Simulation summary

| Crystal | Space group | Functional | Remark | net magnetization [μB per atom] |
|---|---|---|---|---|
| KFe4O7 | No. 149 | r2SCAN | - | 0.00 |
| NaTlS2 | Fdd2 | r2SCAN | - | 0.00 |
| Na3CrO4 | Pmn21 | PBE | - | 0.12 |
| BaHF3 | P21/m | r²SCAN+rVV10 | - | 0.00 |
| NaZnN | No. 31 | r2SCAN | - | 0.00 |
| AgAuS | No. 91 | r2SCAN | - | 0.00 |
| Heusler ScPd2Pb | - | PBE | - | 0.00 |
| NiIr4 | No. 87 | r2SCAN | - | 0.24 |
| SrFeH8 | No. 129 | r2SCAN | - | 0.00 |
| CoMnFeO4 | No. 15 | r²SCAN+U | - | 0.29 |
| NaErSe2 | Fd-3m | PBE | 4f moments left out | 0.00 |
| GdTeI6 | P1 | r2SCAN | - | 0.00 |